DFT results

Task: estimate the PET-OMat-S (machine-learned potential) result for V₄WRu [P4/mmm].
Answer: volume 14 Å³/atom

Q: What does optB86b-vdW give for Mg₅InAl [P4/mmm]?
A: The volume is 23 Å³/atom.

Task: estimate the DFT-r2SCAN result for SnZnSeTe [Pm].
Answer: volume 31 Å³/atom

Task: estimate the PET-OMAD-S+D3(BJ) (machine-learned potential) result for Zn₂STe [R3m] ((101̄0)-plane biaxial strain: +3%).
Answer: volume 23 Å³/atom